Simulation summary

formula	symmetry	method	remark	result
B6 Sb1	R-3m, no. 166	revPBE	-	hole effective mass m_h* harmonically averaged over directions 0.524 m₀
Ba2 Hf1 O6 Zr1	P4/mmm, no. 123	DFT (PBE)	doubtful	hole effective mass m_h* harmonically averaged over directions 1.211 m₀
BaHgSe2	R-3m	DFT (PBE)	-	hole effective mass m_h* harmonically averaged over directions 0.758 m₀; VRH shear modulus G 3.04 GPa; E_VRH 8.69 GPa; single-crystal elastic constant C11 22.29 GPa; single-crystal elastic constant C12 16.09 GPa
zirconium germanate (ZrGeO4)	P-4m2, no. 115	DFT (PBEsol)	doubtful	hole effective mass m_h* harmonically averaged over directions 1.526 m₀